DFT results

rev-vdW-DF2 predicts that Rh_2 adsorbed on Cl-covered α-cristobalite SiO₂(101) (4.9 Cl/nm²) (most favorable adsorption geometry found, cluster unreacted with the surface) (remark: the same calculation in r2SCAN+rVV10 missed its lab check; rests on an intact structure that is metastable against reacting with the surface; the flat form may be barely stable, or a saddle) has a binding energy per atom against isolated adatoms (positive if bound) of 0.55 eV, an energy to detach one atom as an isolated adatom of 1.11 eV, an energy per atom relative to the bulk metal of 3.90 eV and a binding energy per atom against free atoms (positive if bound) of 2.21 eV. rev-vdW-DF2 predicts that a 4-atom Re cluster on the bare α-Al₂O₃(0001) surface (most favorable adsorption geometry found, cluster unreacted with the surface) (remark: the same calculation in r2SCAN+rVV10 missed its lab check) has a binding energy per atom against isolated adatoms (positive if bound) of 3.52 eV, an energy to detach one atom as an isolated adatom of 4.97 eV, an energy per atom relative to the bulk metal of 3.26 eV, a binding energy per atom against free atoms (positive if bound) of 4.82 eV and an energy to split into adsorbed clusters of 2 and 2 atoms of 3.98 eV. rev-vdW-DF2 predicts that Zn4 cluster adsorbed on Si(111) with 1 ML H (H to top Si atom ratio of 1:1) (most favorable adsorption geometry found, cluster unreacted with the surface) (remark: the same calculation in r2SCAN+rVV10 missed its lab check) has a binding energy per atom against isolated adatoms (positive if bound) of 0.14 eV, an energy to detach one atom as an isolated adatom of 0.30 eV, an energy per atom relative to the bulk metal of 0.86 eV, a binding energy per atom against free atoms (positive if bound) of 0.25 eV and an energy to split into adsorbed clusters of 2 and 2 atoms of 0.47 eV. RPBE gives a 5-atom Ag cluster on bare TiN(100) (lowest form found, unreacted with the surface) (remark: the same calculation in r2SCAN+rVV10 missed its lab check; a larger cell may hold a lower, longer shape) a binding energy per atom against isolated adatoms (positive if bound) of 0.36 eV, an energy per atom relative to the bulk metal of 0.70 eV, a binding energy per atom against free atoms (positive if bound) of 1.32 eV and an energy to split into adsorbed clusters of 3 and 2 atoms of 0.68 eV.